Calculated properties

Compound; Space group; Functional; Result
Cr8Mn; I4/mmm; r2SCAN; "number of 3d electrons per chromium atom in filled states 5.0; occupied Cr 3d band centre relative to EF -2.73 eV; number of 3d electrons per manganese atom in filled states 5.6; occupied Mn 3d band centre relative to EF -3.54 eV"
KPuO3Cl; Cmcm; r2SCAN+U; "number of 2p electrons per oxygen atom in filled states 4.4; centre of gravity of the occupied O 2p states with respect to the top of the valence band -2.84 eV; number of 3p electrons per chlorine atom in filled states 5.5; centre of gravity of the occupied Cl 3p states with respect to the top of the valence band -1.69 eV"
MgFe4As12; Im-3; r2SCAN; "number of 3d electrons per iron atom in filled states 6.9; occupied Fe 3d band centre relative to EF -1.82 eV; number of 4s electrons per arsenic atom in filled states 1.7; occupied As 4s band centre relative to EF -10.90 eV; number of 4p electrons per arsenic atom in filled states 3.4; occupied As 4p band centre relative to EF -3.47 eV"
PtCuAuIn; I-4m2; r2SCAN; "number of 5s electrons per indium atom in filled states 1.2; occupied In 5s band centre relative to EF -6.83 eV; number of 5p electrons per indium atom in filled states 2.4; occupied In 5p band centre relative to EF -4.45 eV"
ordered Rb0.5K0.5Fe2S3; Amm2; r2SCAN; "number of 3p electrons per sulfur atom in filled states 4.8; centre of gravity of the occupied S 3p states with respect to the top of the valence band -2.90 eV"
C14H12CoN2O10; P-1; r2SCAN+rVV10; "number of 2p electrons per nitrogen atom in filled states 3.3; centre of gravity of the occupied N 2p states with respect to the top of the valence band -5.45 eV; number of 1s electrons per hydrogen atom in filled states 0.5; centre of gravity of the occupied H 1s states with respect to the top of the valence band -7.70 eV; number of 3d electrons per cobalt atom in filled states 7.2; centre of gravity of the occupied Co 3d states with respect to the top of the valence band -1.84 eV"
CsTlInCl3; C2/m; r2SCAN+rVV10; "number of 5p electrons per cesium atom in filled states 6.0; centre of gravity of the occupied Cs 5p states with respect to the top of the valence band -8.31 eV; number of 6s electrons per thallium atom in filled states 1.8; centre of gravity of the occupied Tl 6s states with respect to the top of the valence band -4.64 eV; number of 6p electrons per thallium atom in filled states 0.9; number of 5s electrons per indium atom in filled states 1.6"
Sr4Ag5Zn2; P2/m; r2SCAN; "number of 4d electrons per silver atom in filled states 9.9; occupied Ag 4d band centre relative to EF -5.05 eV; number of 3d electrons per zinc atom in filled states 10; occupied Zn 3d band centre relative to EF -7.57 eV"
TbCoSi3; I4mm; r2SCAN; "number of 5d electrons per terbium atom in filled states 2.4; occupied Tb 5d band centre relative to EF -3.65 eV; number of 3d electrons per cobalt atom in filled states 8.1; occupied Co 3d band centre relative to EF -2.40 eV; number of 3p electrons per silicon atom in filled states 2.7; occupied Si 3p band centre relative to EF -4.30 eV"
Cs6OTe2; Fm-3m; r2SCAN+rVV10; "number of 5p electrons per cesium atom in filled states 5.9; centre of gravity of the occupied Cs 5p states with respect to the top of the valence band -8.68 eV; number of 2p electrons per oxygen atom in filled states 5.4; centre of gravity of the occupied O 2p states with respect to the top of the valence band -0.62 eV; number of 5s electrons per tellurium atom in filled states 1.8; centre of gravity of the occupied Te 5s states with respect to the top of the valence band -8.92 eV"
LaRhF7; P21/c; r2SCAN; "number of 5d electrons per lanthanum atom in filled states 0.9; centre of gravity of the occupied La 5d states with respect to the top of the valence band -3.91 eV; number of 4f electrons per lanthanum atom in filled states 0.2; centre of gravity of the occupied La 4f states with respect to the top of the valence band -3.14 eV; number of 4d electrons per rhodium atom in filled states 6.6; centre of gravity of the occupied Rh 4d states with respect to the top of the valence band -3.24 eV"
Ca2Cu2In; Cmmm; r2SCAN; "number of 3d electrons per copper atom in filled states 9.8; occupied Cu 3d band centre relative to EF -2.99 eV; number of 5s electrons per indium atom in filled states 1.6; occupied In 5s band centre relative to EF -5.26 eV; number of 5p electrons per indium atom in filled states 2.9; occupied In 5p band centre relative to EF -1.60 eV"